{"compound": "Fe2Ni8As", "space_group": "C2/m, No. 12", "method": "DFT (r2SCAN)", "occupation n_3d per Fe atom": 6.6, "Fe 3d-band center vs. EF (occupied states) [eV]": -3.53, "occupation n_3d per Ni atom": 8.8, "Ni 3d-band center vs. EF (occupied states) [eV]": -2.30, "occupation n_4s per As atom": 1.7, "As 4s-band center vs. EF (occupied states) [eV]": -12.57}
{"compound": "Ag4Ni3Sb2O10", "space_group": "C2/m", "method": "r2SCAN+U", "occupation n_5p per Sb atom": 1.1, "occupied Sb 5p band center relative to the valence band maximum [eV]": -5.84, "occupation n_2p per O atom": 5.1, "occupied O 2p band center relative to the valence band maximum [eV]": -3.87}
{"compound": "Sc4MgAg", "space_group": "P4/mmm, No. 123", "method": "DFT (r2SCAN)", "occupation n_3d per Sc atom": 1.9, "Sc 3d-band center vs. EF (occupied states) [eV]": -0.99, "occupation n_4d per Ag atom": 9.7, "Ag 4d-band center vs. EF (occupied states) [eV]": -5.33}
{"compound": "Cs2CuScCl6", "space_group": "Fm-3m, No. 225", "method": "r2SCAN+rVV10", "occupation n_5p per Cs atom": 6.0, "occupied Cs 5p band center relative to the valence band maximum [eV]": -7.90, "occupation n_3d per Cu atom": 9.9, "occupied Cu 3d band center relative to the valence band maximum [eV]": -0.46, "occupation n_3d per Sc atom": 1.5, "occupation n_3p per Cl atom": 5.6}
{"compound": "Zr4MoAu3", "space_group": "P4/mmm, No. 123", "method": "DFT (r2SCAN)", "occupation n_4d per Zr atom": 3.1, "Zr 4d-band center vs. EF (occupied states) [eV]": -2.11, "occupation n_4d per Mo atom": 5.4, "Mo 4d-band center vs. EF (occupied states) [eV]": -1.56, "occupation n_5d per Au atom": 9.5, "Au 5d-band center vs. EF (occupied states) [eV]": -5.24}
{"compound": "CsKIn2Cl4", "space_group": "P2/m, No. 10", "method": "r2SCAN+rVV10", "occupation n_5p per Cs atom": 6.0, "occupied Cs 5p band center relative to the valence band maximum [eV]": -7.70, "occupation n_3p per K atom": 6.0, "occupied K 3p band center relative to the valence band maximum [eV]": -13.18, "occupation n_5s per In atom": 1.9, "occupied In 5s band center relative to the valence band maximum [eV]": -2.45}
{"compound": "Y2CuSe4", "space_group": "P2_1/m, No. 11", "method": "DFT (r2SCAN)", "occupation n_4d per Y atom": 1.8, "occupation n_3d per Cu atom": 9.7, "Cu 3d-band center vs. EF (occupied states) [eV]": -3.03, "occupation n_4p per Se atom": 4.7, "Se 4p-band center vs. EF (occupied states) [eV]": -3.71}
{"compound": "C13H19NO5", "space_group": "P21", "method": "r2SCAN+rVV10", "occupation n_2p per N atom": 3.4, "occupied N 2p band center relative to the valence band maximum [eV]": -4.80}
{"compound": "Ni2GeO4", "space_group": "Fd-3m, No. 227", "method": "r2SCAN+U", "occupation n_2p per O atom": 5.1, "occupied O 2p band center relative to the valence band maximum [eV]": -3.45}
{"compound": "Ba8In2P", "space_group": "C2/m, No. 12", "method": "DFT (r2SCAN)", "occupation n_5p per Ba atom": 6.0, "Ba 5p-band center vs. EF (occupied states) [eV]": -14.64, "occupation n_5s per In atom": 1.7, "In 5s-band center vs. EF (occupied states) [eV]": -4.97, "occupation n_5p per In atom": 3.3, "In 5p-band center vs. EF (occupied states) [eV]": -0.82}
{"compound": "TiSbSe4", "space_group": "C2/m, No. 12", "method": "r2SCAN+rVV10", "occupation n_3d per Ti atom": 2.6, "Ti 3d-band center vs. EF (occupied states) [eV]": -2.47, "occupation n_5s per Sb atom": 1.7, "Sb 5s-band center vs. EF (occupied states) [eV]": -9.39, "occupation n_5p per Sb atom": 2.5, "occupation n_4p per Se atom": 4.5}
{"compound": "InSb2O4Cl", "space_group": "P4/mmm, No. 123", "method": "DFT (r2SCAN)", "occupation n_5p per Sb atom": 1.5, "occupied Sb 5p band center relative to the valence band maximum [eV]": -4.24, "occupation n_2p per O atom": 5.0, "occupied O 2p band center relative to the valence band maximum [eV]": -3.92, "occupation n_3p per Cl atom": 5.6, "occupied Cl 3p band center relative to the valence band maximum [eV]": -2.31}
{"compound": "Y2NbRuSi2", "space_group": "P-4m2", "method": "DFT (r2SCAN)", "occupation n_4d per Y atom": 2.1, "Y 4d-band center vs. EF (occupied states) [eV]": -2.00, "occupation n_4d per Nb atom": 4.2, "Nb 4d-band center vs. EF (occupied states) [eV]": -2.62, "occupation n_4d per Ru atom": 7.3, "Ru 4d-band center vs. EF (occupied states) [eV]": -2.59}
{"compound": "Cs8Au3HBr4", "space_group": "R-3m, No. 166", "method": "r2SCAN+rVV10", "occupation n_4p per Br atom": 5.8, "occupied Br 4p band center relative to the valence band maximum [eV]": -2.18}
{"compound": "Ti3CrGa2C2", "space_group": "P3m1", "method": "DFT (r2SCAN)", "occupation n_4p per Ga atom": 2.3, "Ga 4p-band center vs. EF (occupied states) [eV]": -2.81, "occupation n_2p per C atom": 3.3, "C 2p-band center vs. EF (occupied states) [eV]": -3.85}
{"compound": "CoGa4", "space_group": "R-3m, No. 166", "method": "DFT (r2SCAN)", "occupation n_3d per Co atom": 8.0, "Co 3d-band center vs. EF (occupied states) [eV]": -1.66, "occupation n_4s per Ga atom": 1.1, "Ga 4s-band center vs. EF (occupied states) [eV]": -6.22, "occupation n_4p per Ga atom": 2.0, "Ga 4p-band center vs. EF (occupied states) [eV]": -3.57}
{"compound": "Zr2TiIn", "space_group": "C2/m", "method": "DFT (r2SCAN)", "occupation n_5p per In atom": 2.5, "In 5p-band center vs. EF (occupied states) [eV]": -2.21}
{"compound": "CaYAgIn", "space_group": "F-43m", "method": "DFT (r2SCAN)", "occupation n_5p per In atom": 3.1, "In 5p-band center vs. EF (occupied states) [eV]": -1.46}
{"compound": "SrCa2ZnO4", "space_group": "Cmcm, No. 63", "method": "DFT (r2SCAN)", "occupation n_3d per Zn atom": 9.9, "occupied Zn 3d band center relative to the valence band maximum [eV]": -5.00, "occupation n_2p per O atom": 5.4, "occupied O 2p band center relative to the valence band maximum [eV]": -1.35}
{"compound": "TiTa2V2B6", "space_group": "Cmmm, No. 65", "method": "DFT (r2SCAN)", "occupation n_3d per Ti atom": 2.9, "Ti 3d-band center vs. EF (occupied states) [eV]": -3.33, "occupation n_5d per Ta atom": 4.0, "Ta 5d-band center vs. EF (occupied states) [eV]": -3.54, "occupation n_3d per V atom": 3.9, "V 3d-band center vs. EF (occupied states) [eV]": -2.42}
{"compound": "La2CoSi3", "space_group": "Fmmm", "method": "DFT (r2SCAN)", "occupation n_3p per Si atom": 2.9, "Si 3p-band center vs. EF (occupied states) [eV]": -2.97}
{"compound": "RhIn6Ge2", "space_group": "P-62m, No. 189", "method": "DFT (r2SCAN)", "occupation n_4d per Rh atom": 8.5, "Rh 4d-band center vs. EF (occupied states) [eV]": -2.51, "occupation n_5s per In atom": 1.2, "In 5s-band center vs. EF (occupied states) [eV]": -5.03, "occupation n_5p per In atom": 1.7, "In 5p-band center vs. EF (occupied states) [eV]": -4.09}
{"compound": "NaTlZnCl4", "space_group": "P2_1/m, No. 11", "method": "r2SCAN+rVV10", "occupation n_6s per Tl atom": 2.0, "occupied Tl 6s band center relative to the valence band maximum [eV]": -2.79, "occupation n_6p per Tl atom": 0.7, "occupation n_3d per Zn atom": 10, "occupied Zn 3d band center relative to the valence band maximum [eV]": -5.24, "occupation n_3p per Cl atom": 5.6}
{"compound": "CuScSnSe2S", "space_group": "Cmcm, No. 63", "method": "DFT (r2SCAN)", "occupation n_4p per Se atom": 4.7, "occupied Se 4p band center relative to the valence band maximum [eV]": -2.95, "occupation n_3p per S atom": 4.8, "occupied S 3p band center relative to the valence band maximum [eV]": -3.87}
{"compound": "Rb2InAcCl6", "space_group": "P21/c", "method": "r2SCAN+rVV10", "occupation n_4p per Rb atom": 6.0, "occupied Rb 4p band center relative to the valence band maximum [eV]": -9.88, "occupation n_5s per In atom": 1.9, "occupied In 5s band center relative to the valence band maximum [eV]": -1.85, "occupation n_5p per In atom": 0.8, "occupation n_6d per Ac atom": 1.6}
{"compound": "Sc3Pd2Ga9", "space_group": "Immm, No. 71", "method": "DFT (r2SCAN)", "occupation n_4p per Ga atom": 2.3, "Ga 4p-band center vs. EF (occupied states) [eV]": -4.21}
{"compound": "PbBiSbO6", "space_group": "P-31c, No. 163", "method": "DFT (r2SCAN)", "occupation n_6p per Bi atom": 1.2, "occupied Bi 6p band center relative to the valence band maximum [eV]": -4.03, "occupation n_5s per Sb atom": 0.7, "occupied Sb 5s band center relative to the valence band maximum [eV]": -8.28, "occupation n_5p per Sb atom": 1.1, "occupied Sb 5p band center relative to the valence band maximum [eV]": -4.86}
{"compound": "Sc2Ag2Ga3", "space_group": "Cmcm", "method": "DFT (r2SCAN)", "occupation n_3d per Sc atom": 1.8, "Sc 3d-band center vs. EF (occupied states) [eV]": -1.60, "occupation n_4d per Ag atom": 9.7, "Ag 4d-band center vs. EF (occupied states) [eV]": -5.44, "occupation n_4s per Ga atom": 1.2, "Ga 4s-band center vs. EF (occupied states) [eV]": -6.87}
{"compound": "Li3Cr2HfS6", "space_group": "C2/m", "method": "DFT (r2SCAN)", "occupation n_3d per Cr atom": 4.7, "Cr 3d-band center vs. EF (occupied states) [eV]": -3.14, "occupation n_5d per Hf atom": 2.6, "occupation n_3p per S atom": 4.9, "S 3p-band center vs. EF (occupied states) [eV]": -4.35}
{"compound": "VMnB2", "space_group": "Pnma, No. 62", "method": "DFT (r2SCAN)", "occupation n_3d per V atom": 3.9, "V 3d-band center vs. EF (occupied states) [eV]": -2.51, "occupation n_3d per Mn atom": 5.8, "Mn 3d-band center vs. EF (occupied states) [eV]": -2.61, "occupation n_2p per B atom": 2.7, "B 2p-band center vs. EF (occupied states) [eV]": -4.90}
{"compound": "LaYNpO6", "space_group": "P-31c, No. 163", "method": "r2SCAN+U", "occupation n_6d per Np atom": 1.6, "occupied Np 6d band center relative to the valence band maximum [eV]": -3.10, "occupation n_5f per Np atom": 3.5, "occupied Np 5f band center relative to the valence band maximum [eV]": -1.34, "occupation n_2p per O atom": 4.7, "occupied O 2p band center relative to the valence band maximum [eV]": -1.94}
{"compound": "Rb2LiGdCl6", "space_group": "Fm-3m, No. 225", "method": "r2SCAN+rVV10", "occupation n_4p per Rb atom": 6.0, "occupied Rb 4p band center relative to the valence band maximum [eV]": -8.65, "occupation n_5d per Gd atom": 1.7, "occupation n_4f per Gd atom": 7.1, "occupied Gd 4f band center relative to the valence band maximum [eV]": -2.80, "occupation n_3p per Cl atom": 5.6}